First-principles data

According to r2SCAN+rVV10, Ca-doped m-Hf$_{0.75}$Zr$_{0.25}$O$_2$ (P21/c), 3.12 cat% Ca, with 1.56% compensating O vacancies (zero stress, one Hf$_{23}$Zr$_8$CaO$_{63}$ special quasirandom structure (SQS)) has a monoclinic angle of 99.3 degrees and a volume per cation site of 34.63 Å³.